compound, space group, system, theory, remark, result
Ba2NaSr, F-43m, lattice fixed to that of Ba2SrCa, r²SCAN, -, theoretical bandgap 0.00 eV
Re2S5TeW, P3m1, -, r²SCAN+rVV10, -, formation enthalpy -0.48 eV per atom
stannane (SnH4), C2/c, pressure: 1 GPa, rVV10, without LO-TO splitting, highest Γ-point phonon frequency 1879 cm⁻¹
CaAl2C2, P-3m1, -, r²SCAN, -, hole eff. mass (directional harmonic avg.) 0.476 m_e
AuRu, Fddd, -, WC, -, density of electronic states g(E) within roughly 0.4 eV on either side of the Fermi level 1.119 states/eV per atom
Heusler MnRu2Sb, -, -, SevenNet-l3i5 (machine-learned potential), without LO-TO splitting, highest Γ-point phonon frequency 201 cm⁻¹
Al2InNP2, Imm2, pressure: 2 GPa, r²SCAN, -, a-axis lattice constant 3.745 Å; b lattice parameter 11.00 Å; lattice parameter c 5.222 Å; density 3.779 g cm⁻³; mean nearest-neighbour (NN) spacing 2.086 Å; shortest In–neighbor distance in the first coordination shell 2.244 Å
Br3HgLi, C2/m, ε_biax = -0.5% in the (001) plane, r²SCAN+rVV10, -, theoretical minimum direct energy gap 2.273 eV